Computed values

KCrHfO4 (Pm) | r2SCAN+U | volume per atom 15 Å^3/atom
KLa₂CuS₄ (C2/m, no. 12) | r²SCAN | net magnetic moment μ 0.0 Bohr magnetons per atom
Na₄Ca₅Mn₂Te₉ (C2/m, no. 12) | r²SCAN | largest local moment 4.19 μB | μ_0M 0.00 T | energy gain of the FM state over the most stable alternative spin configuration -199.7 meV per magnetic atom
Gd₂RuGe₂ (C2/m, no. 12) | r²SCAN | volume per atom 21 Å^3/atom
MgHfF₆ (R-3, no. 148) | r²SCAN | ΔE_f -4.0 eV atom⁻¹
K2NaTiF6 (Fm-3m) | r²SCAN | volume per atom 15 Å^3/atom
Cs₂NaLaAs₂ (P-4m2, no. 115) | r²SCAN | volume per atom 37 Å^3/atom
λ-EuBO₃, U: 5, valence: 3 | r2SCAN+U, with Eu³⁺ and U = 5 eV | top of the occupied 4f states (r2SCAN+U) -4.1 eV | lowest empty 4f level in r2SCAN+U 1.5 eV
RbNiF₄ (I4/mcm, no. 140) | r²SCAN (remark: the magnetic order is undecided) | largest local moment 0.93 μB | μ_0M 0.14 T | unsigned degree of spin polarisation at E_F 100 % | energy gain of the FM state over the most stable alternative spin configuration 4 meV per magnetic atom
TlVO2F2 (P21/m) | HSE06 | calculated lowest direct bandgap 3.24 eV
Na₁₁Mn₂I₄Cl₁₁ (I-4m2, no. 119) | r2SCAN+U+rVV10 | energy relative to competing phases 50 meV per atom
Cs₂NaI (R-3m, no. 166) | PBE | volume per atom 71 Å^3/atom
NaMn₃O₆ (P1, no. 1) | r²SCAN | density ρ 4.29 g/cm3 | atomization energy per atom 4.81 eV atom⁻¹
ordered Ta₀.₅Nb₀.₅Te₂ (P-3m1, no. 164) | r2SCAN+D4 | volume per atom 28 Å^3/atom
K3SbS4 (Cmc21) | G0W0 with the Bethe-Salpeter equation (from r2SCAN) | calculated optical bandgap at the G0W0/BSE level 3.36 eV | G0W0-BSE energy of the first direct exciton 3.36 eV | calculated binding energy of the exciton associated with the optical gap 0.98 eV
Co₄OBr₆ (F-43m, no. 216) | r2SCAN+U | net magnetic moment μ 0.0 Bohr magnetons per atom